DFT results

We ran r2SCAN+D3(BJ) on Cd substituting for Au in Hf3Au2Al in Fd-3m (1 in 8) and found that its substitution energy is 1.26 eV.
When Ge substituting for Sn (site 4 of 4) in Ag9Cu3Sn4 in Pm (1 in 8) is calculated with WC (remark: doubtful: it includes the strain energy of another functional's geometry), the substitution energy is 0.42 eV.